DFT results

Q: What does HSE06 give for a neutral H interstitial in ZrNbMoN3 (P-3m1) (48-atom cell)?
A: The electronic density of states near the Fermi level (within about 0.4 eV) is 0.299 states/eV per atom.